We ran HSE06 on r2SCAN geometries on an O atom (neighbours Zn at 2.03 Å (which has 4 O), In at 2.12 Å (5 O), In at 2.20 Å (6 O), In at 2.38 Å (5 O); 3.1 Å from the defect) at an O vacancy holding one H (charge +1; as H on metal; the missing O was bonded to 3 In; nearest metals In at 1.9 Å, In at 2.0 Å, In at 2.1 Å, In at 3.6 Å and In at 3.7 Å) in amorphous In-Zn oxide (In:Zn = 5:1) (remark: such values missed their lab check; a learned potential made the glass) and found that its quadrupole coupling C_Q of ¹⁷O is 1.23 MHz and its field-gradient asymmetry η is 0.54.

We ran LAK on r2SCAN geometries on an O atom (bonded to 2 In and 1 Ga; 2.47 Å from the defect) at an O vacancy with one H 4.4 Å away (charge +1; as H on metal; the missing O was bonded to 1 In and 2 Ga; the metals nearest to the vacant site are Ga at 2.1 Å, Ga at 2.5 Å, In at 2.7 Å, In at 3.1 Å and Ga at 3.2 Å) in a-InGaO (In:Ga = 2:1) (remark: such values missed their lab check; a learned potential made the glass) and found that its quadrupole coupling C_Q of ¹⁷O is 4.33 MHz.

When an O atom (bonded to 2 In and 1 Ga; 3.52 Å from the defect) at interstitial H (charge -1; as H on metal; nearest metals Ga at 1.6 Å, Zn at 2.6 Å, Ga at 2.8 Å, Zn at 2.9 Å and In at 3.0 Å) in amorphous mixed oxide of indium, gallium and zinc in the atomic proportions 1:2:1 is calculated with HSE06 on r2SCAN geometries (remark: such values missed their lab check; a learned potential made the glass; usually not the lowest form at this charge; includes a lasting rearrangement of the glass), the quadrupole coupling C_Q of ¹⁷O is 5.13 MHz.

When an O atom (bonded to 4 Ga at 1.94 to 2.01 Å) in amorphous mixed oxide of indium, gallium and zinc in the atomic proportions 1:4:1 (quenched structure 7, no defects) is calculated with r2SCAN with semicore states (remark: such values missed their lab check; a learned potential made the glass), the quadrupole coupling C_Q of ¹⁷O is -1.55 MHz.

We ran LAK on r2SCAN geometries on an O atom (bonded to 3 In and 1 Zn; 3.59 Å from the defect) at an O vacancy (charge 0; the missing O was bonded to 3 In and 1 Zn; nearest metals Zn at 1.6 Å, In at 2.0 Å, In at 2.0 Å, In at 2.9 Å and In at 3.1 Å) in a-InZnO (In:Zn = 1:1) (remark: such values missed their lab check; a learned potential made the glass) and found that its quadrupole coupling C_Q of ¹⁷O is 3.32 MHz.

We ran LAK on r2SCAN geometries on an O atom (bonded to 2 In and 1 Ga; 3.27 Å from the defect) at interstitial H (charge -1; as a hydroxyl; nearest metals Ga at 2.6 Å, Ga at 2.7 Å, In at 2.9 Å, Ga at 3.0 Å and Ga at 3.4 Å) in InGaZnO4 with an amorphous structure (remark: such values missed their lab check; a learned potential made the glass; metals trap two of the electrons, and in HSE06 such forms are almost never as stable as charge +1; includes a lasting rearrangement of the glass) and found that its quadrupole coupling C_Q of ¹⁷O is 3.20 MHz.

We ran HSE06 on r2SCAN geometries on an O atom (bonded to 1 In and 2 Ga; to 2 In and 2 Ga without the defect; 2.47 Å from the defect) at interstitial H (charge +1; as a hydroxyl; nearest metals Ga at 2.5 Å, In at 2.9 Å, In at 2.9 Å, Ga at 3.0 Å and Ga at 3.2 Å) in a-InGaO (In:Ga = 1:2) (remark: such values missed their lab check; a learned potential made the glass; the structure isn't a minimum in HSE06) and found that its quadrupole coupling C_Q of ¹⁷O is 4.05 MHz.

We ran HSE06 on r2SCAN geometries on an O atom (bonded to 3 In and 1 Zn; 3.58 Å from the defect) at interstitial H (charge +1; as a hydroxyl; nearest metals In at 2.5 Å, In at 2.6 Å, In at 2.6 Å, In at 2.7 Å and Ga at 2.8 Å) in amorphous mixed oxide of indium, gallium and zinc in the atomic proportions 4:1:1 (remark: such values missed their lab check; a learned potential made the glass) and found that its quadrupole coupling C_Q of ¹⁷O is -1.92 MHz.